PBEsol run on C₂InV(112̄0) (space group R3m), 8.5 Å thin film finished: average nearest-neighbor distance = 1.922 Å, film thickness (nucleus to nucleus) = 7.111 Å, minimum interatomic distance = 1.779 Å
PBEsol run on ordered Hf₀.₅Ti₀.₅Si(0 1 0) (space group P2₁/m), 7.4 Å thin film finished: average nearest-neighbor distance = 2.486 Å, film thickness (nucleus to nucleus) = 5.729 Å, minimum interatomic distance = 2.365 Å
PBE run on VNiSi (space group F-43m), (110) surface, 3.9 Å film finished: average nearest-neighbor distance = 2.272 Å, film thickness (nucleus to nucleus) = 1.956 Å, minimum interatomic distance = 2.230 Å
PBE run on TaC, (11-20) film, about 8 Å thick, with W for the outermost Ta finished: average nearest-neighbor distance = 2.130 Å, thickness between the outermost atoms = 5.689 Å, nearest-neighbour distance from a substitution site to the rest of the slab = 2.009 Å
PBE run on NiPtSi₂(0 1 0) (space group Pmc2₁), 17.6 Å thin film finished: average nearest-neighbor distance = 2.338 Å, film thickness (nucleus to nucleus) = 16.28 Å, minimum interatomic distance = 2.287 Å
PBE run on CaMg (space group R-3m), (11-20) surface, 14.8 Å film finished: average nearest-neighbor distance = 3.392 Å, film thickness (nucleus to nucleus) = 13.07 Å, minimum interatomic distance = 3.252 Å
PBEsol run on ordered TaAs₀.₅P₀.₅(0 1 0) (space group Imm2), 6.8 Å thin film finished: average nearest-neighbor distance = 2.503 Å, film thickness (nucleus to nucleus) = 5.615 Å, minimum interatomic distance = 2.467 Å
PBE run on BaSiN2 (space group Cmce), (001) surface, 7.7 Å film finished: average nearest-neighbor distance = 1.956 Å, film thickness (nucleus to nucleus) = 6.464 Å, minimum interatomic distance = 1.658 Å
PBE run on Al₂Cd(1 0 0) (space group I4/mmm), 6.1 Å thin film finished: average nearest-neighbor distance = 2.854 Å, film thickness (nucleus to nucleus) = 4.478 Å, minimum interatomic distance = 2.782 Å
PBE run on LiMnAsO4 (space group I-4), (100) surface, 5.0 Å film finished: average nearest-neighbor distance = 1.779 Å, film thickness (nucleus to nucleus) = 4.122 Å, minimum interatomic distance = 1.701 Å
PBE+D3(BJ) run on HfSe₆Zr₂ (space group P3̄1m), 2D sheet, 1L finished: average nearest-neighbor distance = 2.677 Å, thickness between the outermost atoms = 3.183 Å, length of lattice vector a = 6.483 Å
PBEsol run on Ru₃Ta(1 1 1) (space group Pm3̄m), 6.7 Å thin film finished: average nearest-neighbor distance = 2.652 Å, film thickness (nucleus to nucleus) = 4.328 Å, minimum interatomic distance = 2.624 Å
PBE run on Co₂MnPd(1 1 0) (space group P4mm), 3.9 Å thin film finished: average nearest-neighbor distance = 2.409 Å, film thickness (nucleus to nucleus) = 2.051 Å, minimum interatomic distance = 2.253 Å
PBE+D3(BJ) run on SSe₃SnTi (space group Cm), 2D sheet, 2 layers thick finished: average nearest-neighbor distance = 2.542 Å, thickness between the outermost atoms = 9.198 Å, avg. interlayer spacing = 5.990 Å
PBE run on B₂MnNb(0 1 0) (space group Amm2), 6.4 Å thin film finished: average nearest-neighbor distance = 1.973 Å, film thickness (nucleus to nucleus) = 5.514 Å, minimum interatomic distance = 1.569 Å
PBE run on ordered W₀.₅Mo₀.₅Si₂(1 0 0) (space group C2/m), 15.7 Å thin film finished: average nearest-neighbor distance = 2.577 Å, film thickness (nucleus to nucleus) = 14.25 Å, minimum interatomic distance = 2.527 Å